{"formula": "Ge_B–H_ad complex in free-standing monolayer h-BN", "xc": "rev-vdW-DF2", "remark": "depends on the cell's size; not checked against measurements", "association energy (energy cost of separating the pair) for neutral defects [eV]": 3.52}
{"formula": "low-k organosilicate glass (SiCOH) with a 2:3 CH3:Si ratio (Si27C18O45H54 supercell)", "case": "one NH3 molecule, TS at the bottleneck of a single cell, center 1.74 Å from the nearest atom of the guest-free glass, closest contact d(H···H) = 2.08 Å", "xc": "r2SCAN+rVV10", "remark": "the glass is a bond-switching model; a lower path may be missing; the top is approximate, as no saddle converged", "highest harmonic frequency from the guest-only partial Hessian [1/cm]": 3590, "2nd highest harmonic eigenfrequency of the guest with the glass immobilised [1/cm]": 3560, "3rd highest guest harmonic frequency in the frozen-host approximation [1/cm]": 3440, "guest harm. vib. freq. (4th highest, glass fixed) [1/cm]": 1640, "guest harm. vib. freq. (5th highest, glass fixed) [1/cm]": 1640, "guest harm. vib. freq. (6th highest, glass fixed) [1/cm]": 1050}
{"formula": "gaseous propane (C3H8)", "case": "C atom (bonded to 2 H and 2 C), isolated-molecule calculation", "xc": "r2SCAN ΔSCF on r2SCAN+rVV10 geometries", "vacuum-referenced C 1s core-level binding energy calibrated against one experimental peak [eV]": 290.67, "C 1s core-level shift with respect to C bound to 4 H atoms in gaseous CH4 [eV]": -0.17, "initial-state contribution to the C 1s core-level shift relative to C bonded to 4 H in gas-phase CH4 [eV]": 0.42, "C 1s BE shift due to final-state effects, referenced to C with 4 bonded H neighbors in CH4 vapor [eV]": -0.59}
{"formula": "amorphous In-Ga oxide (In:Ga = 2:1)", "case": "O atom (bonded to 2 In and 1 Ga at 1.86 to 2.10 Å), defect-free, quenched sample 1", "xc": "LAK on r2SCAN geometries", "remark": "such values missed their lab check; a learned potential made the glass", "C_Q(¹⁷O) [MHz]": 5.18}